| formula | space group | system | functional | result |
|---|---|---|---|---|
| Rh$_4$SiSnZn$_2$ | P4/mmm | neutral C interstitial, cell size N$_{atoms}$ = 32 | SCAN+rVV10 | D(E) averaged from about 0.4 eV below to about 0.4 eV above E$_F$ 0.294 states/eV per atom |
| Ca$_6$FNSn$_2$ | Fm-3m | - | r2SCAN+SOC | atomic volume 23.4 Å3/atom |
| Al$_2$GaIn$_3$Sb$_6$ | P2 | Hg substitutional on In (site 1 of 2), substitution level 1/6 | DFT-PBEsol | substitution energy 0.64 eV |
| N$_6$Ti$_4$VZr | P1 | - | rev-vdW-DF2 | D(E) averaged from about 0.4 eV below to about 0.4 eV above E$_F$ 0.460 states/eV per atom |